Computed values

formula & symmetry & method & silicon electric field gradient (EFG) asymmetry parameter \\
\hline
ScPtGaSi & Amm2, No. 38 & r²SCAN & 0.23 \\